DFT results

Within r2SCAN+D3(BJ), Ca$_{5}$InGa$_{2}$ in I4/mcm is found to have a density of states within about 0.4 eV of the Fermi level of 0.706 states/eV per atom.
Within DFT-r2SCAN, palladium monoselenide (PdSe) in P4$_{2}$/m is found to have a density of states within about 0.4 eV of the Fermi level of 0.353 states/eV per atom.